Computed values

CdS2SeTeZn3 (space group Cm, #8) by r2SCAN+rVV10 => calculated electronic band gap 0.7 eV
sodium gallium hydride (space group F-43m, #216) by GGA-PBEsol => heat of formation -0.1 eV per atom
platinum mercury fluoride PtHgF6 (space group R-3, #148) by r2SCAN+rVV10 (remark: doubtful) => mh* (harmonic average over directions) 2.918 m0
lanthanum rhodium germanide LaRh2Ge2 (space group I4/mmm, #139) by HSE06 hybrid DFT (remark: doubtful: it includes the strain energy of another functional's geometry) => heat of formation -1.1 eV per atom
Li-Ag-Sn compound Li2AgSn (space group F-43m, #216) by GGA-PBEsol => heat of formation -0.4 eV per atom
potassium scandium chloride K3ScCl6 (space group R-3, #148), [0001] axis strained by +2.4%, remaining dimensions unchanged by r2SCAN meta-GGA => lowest optical phonon frequency at Γ (imaginary shown as negative) 56.10 cm⁻¹
Ti4O2PSe (space group P-6m2) by MACE-MPA-0 (machine-learned potential) => bulk modulus B 200 GPa
zirconium platinum germanide ZrPtGe (space group P-6m2, #187) by LDA+SOC (remark: doubtful: it includes the strain energy of another functional's geometry) => heat of formation -1.0 eV per atom
calcium indium sulfide Ca2In2S5 (space group P-3m1, #164), (0001) in-plane biaxial strain of -0.8% by vdW-DF2 => mean atomic volume 27 Å^3/atom
Be2Se2TeZn (space group I-4m2, #119) by LMBJ => mh* (harmonic average over directions) 0.395 m0
scandium yttrium aluminum nitride Sc3YAl2N6 (space group P-3m1, #164) by r2SCAN meta-GGA (remark: without LO-TO splitting) => highest optical phonon frequency at Γ 722 cm⁻¹
palladium mercury oxide Pd3HgO6 (space group Cmmm, #65) by r2SCAN meta-GGA => ρ 8.757 g/cm^3, average nearest-neighbor distance ⟨dNN⟩ 2.026 Å, unit-cell edge length a 7.277 Å, unit cell dimension b 10.33 Å, c-axis length 3.108 Å, mean Hg-site bond distance (CN = 8) 2.446 Å
LiCuHfBr6 (space group R3) by PBEsol+U+D3(BJ) => average high-frequency dielectric constant 3.967, isotropically averaged refractive index n(λ → ∞) 1.992, linear birefringence (e-ray index minus o-ray index) -0.211
Co3Ag2Ru3 (space group P3m1), on the lattice of Co3Ag2Cu3 by r2SCAN meta-GGA => lowest optical phonon frequency at Γ (imaginary shown as negative) 42.41 cm⁻¹
cadmium zinc selenide CdZn6Se7 (space group R3m, #160) by PET-OMAD-S (machine-learned potential) (remark: without LO-TO splitting) => highest optical phonon frequency at Γ 240 cm⁻¹
hafnium titanium arsenide Hf2Ti2As (space group P-3m1, #164) by LAK => mean atomic volume 21 Å^3/atom
LaAlIn2O6 (space group R-3) by DSH => calculated electronic band gap 5.5 eV
wolframite-type nickel molybdate, (010) in-plane biaxial strain of +2% by MACE-MPA-0 (machine-learned potential) (remark: not the ground state) => lowest optical phonon frequency at Γ (imaginary shown as negative) 73.73 cm⁻¹
Ta2GaC (space group R3m) by GGA-PBEsol => average DOS within approximately ±0.2 eV of the Fermi level 0.346 states/eV per atom, ⟨vF⟩ 5.436 10⁵ m/s, VRH shear modulus G 127.0 GPa, Young's modulus (Voigt–Reuss–Hill average) 317.5 GPa, second-order elastic constant C11 373.9 GPa, second-order elastic constant C12 114.2 GPa
calcium silver selenide CaAg2Se4 (space group I4_1/a, #88) by r2SCAN+D3(BJ) => calculated electronic band gap 0.0 eV
magnesium copper boride Mg2Cu6B (space group Fm-3m, #225) by HSE06 hybrid DFT => lowest optical phonon frequency at Γ (imaginary shown as negative) 85.76 cm⁻¹
C2Ge3Pb5 (space group R3m, #160), pressure: 4 GPa by r2SCAN meta-GGA => unit-cell edge length a 4.079 Å, c-axis length 51.73 Å, ρ 8.539 g/cm^3, average nearest-neighbor distance ⟨dNN⟩ 2.441 Å, mean first-shell distance ⟨R⟩ for the Pb site 2.468 Å
Ga3SbN3As (space group P3m1), on the lattice of Ga3AlN3As by MACE-MPA-0 (machine-learned potential) (remark: doubtful: this method may have relaxed the cell to another structure than the given one) => lowest optical phonon frequency at Γ (imaginary shown as negative) -32.74 cm⁻¹
Ta3Se2 (space group I4/mmm) by vdW-DF-C09 => average DOS within approximately ±0.4 eV of the Fermi level 0.517 states/eV per atom
magnesium cadmium zinc telluride MgCd2ZnTe4 (space group R3m, #160) by GGA-PBEsol (remark: without LO-TO splitting) => highest optical phonon frequency at Γ 266 cm⁻¹
AsKSSe (space group Cc, #9) by PBE0 => VRH shear modulus G 3.86 GPa, Young's modulus (Voigt–Reuss–Hill average) 10.35 GPa, Poisson's ratio (Voigt–Reuss–Hill average) 0.340, longitudinal wave velocity of the polycrystalline aggregate 2.372 km/s, transverse sound velocity vt of the polycrystalline aggregate 1.169 km/s, Debye temperature (elastic) 121.8 K
Ir-Al-Cu compound IrAlCu2 (space group P4mm, #99) by vdW-DF3-opt1 => average DOS within approximately ±0.2 eV of the Fermi level 0.295 states/eV per atom, ⟨vF⟩ 6.293 10⁵ m/s
tantalum tungsten boride TaW3B4 (space group Pmm2, #25) by rev-vdW-DF2 (remark: doubtful: it includes the strain energy of another functional's geometry) => heat of formation -0.5 eV per atom
lithium titanium nitride Li2TiN2 (space group P-3m1, #164) by r2SCAN+D3(BJ)-ATM => calculated electronic band gap 1.2 eV
Hf2Ti3Mn (space group R-3m) by optPBE-vdW (remark: without LO-TO splitting) => highest optical phonon frequency at Γ 273 cm⁻¹
rubidium lithium antimonide Rb2LiSb (space group F-43m, #216) by MACE-MPA-0 (machine-learned potential) => heat of formation -0.3 eV per atom
Ag2Ba2F2SeTe (space group P4mm, #99) by PET-MAD-S 1.6 (machine-learned potential) (remark: without LO-TO splitting) => highest optical phonon frequency at Γ 254 cm⁻¹